Computed values

r2SCAN+rVV10 on rev-vdW-DF2 geometries run on Li single atom on a free-standing 1H-TaS₂ monolayer with a single O-for-S substitution in the top S layer (remark: not checked against measurements; noisy, as this method makes the sheet falsely magnetic) finished: permeation barrier through the sheet from the upper side, relative to the adsorption site where the atom lands = 4.23 eV, activation energy for passing through the sheet from below, starting from the landing site = 4.07 eV
rev-vdW-DF2 on r2SCAN+rVV10 geometries run on one Au atom on free-standing graphene with a divacancy whose 4 rim atoms are replaced by N and O in turn (remark: not checked against measurements) finished: barrier to cross the sheet from its landing position = 1.00 eV
RPBE on rev-vdW-DF2 geometries run on one Pd atom on free-standing monolayer 1H-NbS2 with one S vacancy in the upper face (remark: not checked against measurements; from below, a trap on the path costs more to leave) finished: permeation barrier through the sheet from the upper side, relative to the adsorption site where the atom lands = 1.89 eV, activation energy for passing through the sheet from below, starting from the landing site = 1.51 eV
r2SCAN+rVV10 run on atomic nitrogen (one atom) on free-standing pristine ML 1H-MoS₂ (remark: r2SCAN+rVV10 missed the one such barrier measured; bonds of the sheet break open; a trap on the path costs more to leave; the atom probably desorbs more easily than it passes) finished: E_a for sheet penetration from the landing site = 1.35 eV
r2SCAN+rVV10 run on single Pt atom on unsupported pristine trigonal-prismatic (1H) monolayer MoS₂ at 4% equibiaxial tensile strain (remark: not checked against measurements; assumes that the spin changes freely) finished: barrier to cross the sheet from its landing position = 1.99 eV
RPBE on r2SCAN+rVV10 geometries run on one Pd adatom on freestanding perfect h-BN monolayer with the in-plane lattice expanded by 2% biaxially (remark: not checked against measurements) finished: barrier to cross the sheet from its landing position = 6.87 eV
r2SCAN+rVV10 on rev-vdW-DF2 geometries run on isolated Cu atom on defective free-standing ML 1H-TaS₂ (one V_S, upper S sublayer) (remark: not checked against measurements; noisy, as this method makes the sheet falsely magnetic) finished: permeation barrier through the sheet from the upper side, relative to the adsorption site where the atom lands = 2.61 eV, activation energy for passing through the sheet from below, starting from the landing site = 2.43 eV
RPBE on r2SCAN+rVV10 geometries run on one K atom on free-standing monolayer 1H-WS2 with one S vacancy in the upper face (remark: not checked against measurements) finished: permeation barrier through the sheet from the upper side, relative to the adsorption site where the atom lands = 11.39 eV, activation energy for passing through the sheet from below, starting from the landing site = 11.05 eV
HSE06-D3(BJ) on r2SCAN+rVV10 geometries run on one C atom on free-standing monolayer h-BN with a divacancy (remark: r2SCAN+rVV10 missed the one such barrier measured; only between two bound sites, not for getting free; the top is a crossing of two spin states, not a saddle; partly strain, at r2SCAN+rVV10's lattice constant) finished: E_a for sheet penetration from the landing site = 0.75 eV
r2SCAN+rVV10 run on isolated Ta atom on defective free-standing ML 1H-WS₂ (one V_S, upper S sublayer) (remark: not checked against measurements; from below, a trap on the path costs more to leave) finished: permeation barrier through the sheet from the upper side, relative to the adsorption site where the atom lands = 4.16 eV, activation energy for passing through the sheet from below, starting from the landing site = 0.85 eV
r2SCAN+rVV10 run on one W adatom on free-standing monolayer 1T-PtSe₂ with one Pt vacancy (remark: not checked against measurements; the atom pulls one of the sheet's from its place; the atom falls into the opening, which then holds it; a hop in from further out wasn't calculated) finished: permeation barrier through the sheet from the upper side, relative to the adsorption site where the atom lands = 0.00 eV
rev-vdW-DF2 on r2SCAN+rVV10 geometries run on lone tin atom on a free-standing one-layer 1T-TiS₂ membrane with two S vacancies, one in each face and as near each other as possible (remark: not checked against measurements; the empty opening is metastable) finished: barrier to cross the sheet from its landing position = 1.45 eV, activation energy for penetration of the sheet from its lowest-energy site = 1.59 eV